First-principles data

beta-gallium oxide, O-site C paired with O-site C, charge -1, spin 1/2, on the O site with 3 Ga at a mean 1.87 Å and the O site with 3 Ga at a mean 1.87 Å, about C2h symmetry, nucleus: Ga with 5 O at 1.96 to 2.25 Å and 1 C at 1.99 Å, 1.99 Å from the atom with the most spin, mean of 2 alike | DD-PBE0 on HSE06 geometries | ⁶⁹Ga quadrupole coupling constant: -49.9 MHz | integrated spin magnetization in the atom's Voronoi volume: 0.001 electrons
wurtzite GaN in P63mc, vacancy of Ga next to interstitial H, charge 0, spin 1, about Cs symmetry, nucleus: Ga with 4 N at 1.88 to 1.99 Å, 3.29 Å from the atom with the most spin, mean of 2 alike | DD-PBE0 on HSE06 geometries | ⁶⁹Ga quadrupole coupling constant: -21.4 MHz | integrated spin magnetization in the atom's Voronoi volume: -0.002 electrons
IGZO in P2/m, Zn-site Li paired with O-site F, Ga and Zn ordered in rows, charge +1, spin 1/2, on the O site with 3 In and 1 Zn at a mean 2.12 Å, about Cs symmetry, nucleus: Ga with 5 O at 1.85 to 2.09 Å, 1.97 Å from the atom with the most spin, mean of 2 alike | DD-PBE0 on HSE06 geometries | ⁶⁹Ga quadrupole coupling constant: 22.1 MHz | integrated spin magnetization in the atom's Voronoi volume: -0.010 electrons